regular Si atom (as a self-trapping site) near the interface of La-doped HfO2/SiO2 on Si(001), 1.6 Å into the amorphous SiO2 from interface 2, the first interface of SiO2 with HfO2, at a site bonded to 4 O
functional: HISS
remark: one site in one model; shallow levels aren't counted
stable charge q for EV ≤ EF ≤ EC of Si: 0.00 e

Si on Hf's site near the interface of Hf0.5Zr0.5O2/SiO2 on Si(001), 0.8 Å into the amorphous SiO2 from interface 2, the first interface of SiO2 with Hf0.5Zr0.5O2, at a site bonded to 5 O
functional: HSE06
remark: one site in one model; shallow levels aren't counted; includes a wider rearrangement of the stack
stable charge q for EV ≤ EF ≤ EC of Si: 0.00 e

V_O near the SiO2/Si(110) interface, 0.7 Å deep in the a-SiO2 layer measured from interface 1, bonded to 2 Si
functional: TASK
remark: one site in one model; shallow levels aren't counted
stable charge q for EV ≤ EF ≤ EC of Si: 0.00 e